formula, symmetry, case, functional, remark, result
SiCl₃ on Si-terminated tetragonal MoSi₂(112) with 12.1 preadsorbed O atoms per nm², -, 1.24 nm² cell, optB88-vdW//rev-vdW-DF2, the same calculation in rev-vdW-DF2 missed its lab check on clean surfaces; the surface itself rearranges; the layer rearranges into a lower form than its reference; may include a further rebuilding of the surface, "formation energy (against HCl(g), SiH4(g) and H2(g)) -3.21 eV"
8-formula-unit perovskite SrHfO₃ cell containing 2 Ta in place of Hf and 1 vacant Sr site, -, "lowest arrangement found, stress-free, space group P1, pseudocubic axes a ≤ b ≤ c, single domain at 0 K and fixed strain", r²SCAN+rVV10 with PBEsol's Born charges and ε∞, "this method missed its lab check; the cell is polar, so this may be a frozen ferroelectric's response", mean static permittivity 34.1; static permittivity along a 33.8; static permittivity along b 35.2; static permittivity along c 33.4
NH₃ on the fully Ge–H terminated Ge(111) surface, -, "coverage 0.80 per nm², intact", r²SCAN+rVV10, -, deformation energy of the surface 0.04 eV; deformation energy of the adsorbate 0.00 eV; interaction energy of the deformed adsorbate and surface -0.20 eV; nonlocal dispersion term of the adsorption energy -0.10 eV; zero-point energy change on adsorption 0.05 eV; highest harmonic wavenumber of the adsorbate 3575 cm-1
clean TiN(100) surface, -, "reaction Ta(NMe2)5 → Ta(NMe2)4* + NMe2* (Ta(NMe2)5 = pentakis(dimethylamido)tantalum), 1.16 nm² cell", rev-vdW-DF2//r²SCAN+rVV10, r2SCAN+rVV10 missed its lab check on barriers; crowded by its periodic images, activation barrier (from the adsorbed state) 1.17 eV; transition-state energy (relative to the separated reactants) -0.29 eV
Ga at the fcc Ag Σ5 (210)[001] symmetric tilt GB, -, "substituting on the most compressed Ag site, one solute atom per 0.75 nm²", r2SCAN, this method missed its lab check, segregation energy from a substitutional site in bulk Ag (negative if bound) -0.31 eV
gas-phase reaction CH3CH2OH + Si(OH)3(Si(OH)3) → SiH(OH)3 + Si(OH)3(OCH2CH3), -, "second reactant: a molecular model of an oxygen vacancy, which is an Si-Si bond; surface modeled: silica", ωB97X-D3(BJ), -, H-O distance (reacting bond in the first reactant) 0.96 Å; H-O Mayer bond order (reacting bond in the first reactant) 0.98; Si-Si distance (reacting bond in the second reactant) 2.32 Å; Si-Si Mayer bond order (reacting bond in the second reactant) 0.88; Hirshfeld charge on the Si at the reaction site in the second reactant 0.42 e
the reactant complex of the gas-phase reaction CH3C(O)OH + cyclo[OSiH2OSiH2OSiH2OSiH2] → CH3C(O)OSiH2OSiH2OSiH2OSiH2OH, -, singlet; second reactant: a molecular model of a siloxane ring of four Si; surface modeled: silica, r²SCAN-D4//ωB97X-D3(BJ), not checked against measurements, enthalpy at 298 K relative to the separated reactants -35.5 kJ/mol
"bare α-quartz SiO2(0001), closed by siloxane bridges", -, "band of the symmetric C-H stretch of CH2 bonded to C and N (mixed with the antisymmetric C-H stretch of CH3 bonded to C; the higher in wavenumber of 2 such; one mode per cell) at the reacting site after the step Hf(NEtMe)4 → Hf(NEtMe)3* + NEtMe*, 1.4 nm² cell", r²SCAN+rVV10, the product may have lower forms, mean length of the stretching bonds 1.086 Å; Cartesian force constant between the bond's two atoms (along the bond) 31.5 eV/Å²; share of the named motion in the band 79 %
disilicon dinitride oxide, #36, "missing O atom, net spin 1 μB at charge +1 and 0 μB at charge 0", r2SCAN, one charge is never the lowest (negative U), mass-weighted displacement ΔQ between the charge states (+1/0) 2.82 amu^½ Å; largest displacement of an atom between the charge states (+1/0) 0.32 Å
"amorphous multicomponent oxide with In, Ga and Zn cations in a mole ratio of 1:3:6", -, "Zn atom (neighbours O at 1.97, 2.08 and 2.09 Å; H at 1.56 Å; nearest metal Ga at 2.97 Å; 1.56 Å from the defect) at interstitial H (charge -1; as H on metal; nearest metals Zn at 1.6 Å, Ga at 2.4 Å, Zn at 2.8 Å, Zn at 2.9 Å and Zn at 3.0 Å)", LAK on r²SCAN geometries, such values missed their lab check; a learned potential made the glass; usually not the lowest form at this charge, quadrupole coupling C_Q of ⁶⁷Zn 28.4 MHz; field-gradient asymmetry η 0.79
"Y,Ce-codoped polar orthorhombic (Pca2_1) Hf₀.₅Zr₀.₅O₂ with Y on 12.5% and Ce on 6.25% of the cation sites and compensating vacancies on 3.12% of the O sites", -, "stress-free, one quasi-random Hf13Zr13Y4Ce2O62 cell, single domain, axis 1 the long one and 3 along the polarization as counted from fluorite", PBEsol, not checked against measurements; the polar phase is strongly distorted; a more distorted form of the stress-free polar phase is lower, piezoelectric constant d31 3.5 pm/V; piezoelectric constant d32 -1.1 pm/V; piezoelectric constant d15 3.3 pm/V; piezoelectric constant d24 15.0 pm/V
"layered hexagonal ZnO alloyed with Cd (50% of the cation sublattice), flat layers imposed", -, "stress-free, one quasi-random Zn24Cd24O48 cell", r²SCAN+rVV10, the same calculation in HSE06 missed its lab check, calculated band gap (counting any defect levels) 0.6 eV
gaseous Ir(EtCp)(cod), -, "name: (1,5-cyclooctadiene)(ethylcyclopentadienyl)iridium", binary-encounter-Bethe (BEB) theory on Hartree-Fock orbitals with an ωB97M-V threshold, not checked against measurements; Hartree-Fock's electronic state may differ from DFT's, "electron-impact ionization rate coefficient (Maxwellian electrons, kT = 2 eV) 1.7e-15 m³/s; electron-impact ionization rate coefficient (Maxwellian electrons, kT = 3 eV) 1.1e-14 m³/s; electron-impact ionization rate coefficient (Maxwellian electrons, kT = 5 eV) 6e-14 m³/s; electron-impact ionization rate coefficient (Maxwellian electrons, kT = 10 eV) 2.9e-13 m³/s"
OH-terminated amorphous InGaZnO₄ (6.9 OH/nm²), -, "reaction O-H* + O-HfCl3* → (O)2HfCl2* + HCl (later ligand exchange; following O-H* + HfCl4 → O-HfCl3* + HCl; the grafted Hf is bonded to one O and one OH of the surface), 1.16 nm² cell", rev-vdW-DF2//r²SCAN+rVV10, r2SCAN+rVV10 missed its lab check on barriers; a higher saddle may lie on the way; no saddle was found; one patch of a glass that a learned potential made, activation barrier 1.39 eV
one Ag atom filling a monovacancy 2.1 Å beneath the Mo(110) surface, -, -, BEEF-vdW on rescaled rev-vdW-DF2 geometries, the same calculation in rev-vdW-DF2 missed its lab check on pure metals, "substitution energy (Ag taken from solid Ag, Mo returned to solid Mo) 2.09 eV; segregation energy (from the like site 4.4 Å deep, negative if this site is favored) 0.09 eV"
diamond cubic Si, Fd-3m, "interstitial W, charge +1, spin 1/2, about C3v symmetry, nucleus: Si with 4 Si at 2.34 to 2.38 Å and 1 W at 2.50 Å, 2.5 Å from the atom with the most spin", DD-PBE0 on HSE06 geometries, "sensitive to the k-mesh; rough, as it's sensitive to the k-mesh; the isotropic part lacks core polarization", isotropic ²⁹Si hyperfine coupling a 27.3 MHz; axial ²⁹Si hyperfine coupling b (A∥ = a + 2b) -1.16 MHz